HSE predicts that the (101) facet of V2MoRu3 [P4/mmm] (11.1 Å slab) has a work function of 3.97 eV.
PET-OMat-S (machine-learned potential) gives Ti4AlSiC2 [P-6m2] a frequency of the lowest Γ-point optical mode (negative values denote imaginary frequencies) of 103.9 cm^-1.
OFR2 predicts that a Cd dopant on an Al site in LaYPd4Al2 [P-6m2] (1 out of 8) has a density of states N(E) averaged over approximately E_F ± 0.4 eV of 0.543 states/eV per atom.
vdW-DF3-opt1 gives the (11-20) facet of KCdBiCl6 [P312] (13.8 Å slab) a VBM depth below vacuum of 7.27 eV.
r2SCAN+rVV10 gives Sb substituting for Nb in NbMoSe2Te2 [P-6m2] (1 in 4) a density of states N(E) averaged over approximately E_F ± 0.4 eV of 0.423 states/eV per atom.
r²SCAN predicts that the (110) surface of Ta5Mo4Ni [P4/mmm] (9.0 Å film) has a computed band gap of 0.00 eV.
RS-DDH predicts that a neutral As vacancy (site 1 of 2) in Al2AsSb [P3m1] (32 atoms/cell) (remark: doubtful) has a net magnetic moment of the simulation cell (spin only) of 0.500 μB and a maximum spin magnetic moment on a single atom of 0.037 μB.
PET-OMat-S (machine-learned potential) gives the (11-20) surface of CoAg3Cu2 [P3m1] (6.8 Å film) a surface energy per unit area of 1.01 J/m².